Calculated properties

At the DFT (PBEsol) level, YZrP₂ in P4/mmm, tetragonal shows an orientationally averaged ρλ figure of merit of 14.28 10⁻¹⁶ Ω m², a basal-plane ρλ of 14.85 10⁻¹⁶ Ω m², a bulk resistivity × MFP, c direction of 13.26 10⁻¹⁶ Ω m², a Voigt-Reuss-Hill Poisson ratio ν_VRH of 0.239, an isotropic aggregate V_P of 6.516 km s⁻¹ and a transverse wave speed c_T in a polycrystalline solid of 3.814 km s⁻¹.